Computed values

r²SCAN0 run on Zn3SSe2 (P31m) finished: mean atomic volume = 22 Å^3/atom
hybrid DFT (HSE06) run on LiK2BiF6 (R-3) (remark: without LO-TO splitting) finished: highest-frequency Γ mode without LO–TO splitting = 463 cm⁻¹
PET-OMat-S (machine-learned potential) run on Pb7SnTe8 (P4/mmm) finished: E_form = -0.4 eV per atom
PET-MAD-S 1.6 (machine-learned potential) run on RaCaSeTe (R3m) finished: mean atomic volume = 36 Å^3/atom
DFT (r2SCAN) run on NbCrCo (Imma), at 12 GPa finished: lowest zone-centre optic mode frequency (negative when imaginary) = 129.7 cm⁻¹
DFT (r2SCAN) run on 21R-carborundum (R3m), +3.6% [1-100] uniaxial strain, lateral dimensions fixed finished: lowest zone-centre optic mode frequency (negative when imaginary) = 127.1 cm⁻¹, average electronic part of the relative permittivity = 6.710, isotropically averaged refractive index n(λ → ∞) = 2.590; vs experiment: unstrained SiC (phase not stated): electronic permittivity = 6.52 (300 K), refractive index = 2.55
DFT-PBEsol run on CsDyS2 (P63/mmc) finished: net magnetization = 1.2 μ_B/atom
DFT (r2SCAN) run on Al2In3N5 (Imm2) finished: volumetric mass density = 5.846 g/cc, mean distance to the closest neighbouring atom = 1.974 Å, unit cell dimension a = 3.330 Å, unit cell dimension b = 16.75 Å, cell parameter along the c axis = 4.770 Å, mean distance d_avg of the 4 nearest atoms from the In site = 2.155 Å